Calculated properties

geikielite (MgTiO3) (R-3), -3% uniaxial strain along [11-20] by PBE (remark: doubtful) -> hole conductivity effective mass (directional harmonic mean) 1.786 m₀